Calculated properties

- ordered Si₁.₅Ge₀.₅C in P3m1: DFT (PBEsol) a 3.063 Å, c 19.19 Å, crystallographic density D_x 3.852 g/cm^3, ⟨d_NN⟩ 2.052 Å
- ordered Sc₀.₇₅Al₀.₂₅N in P4/mmm: DFT (PBE) volume 10.9 Å3/atom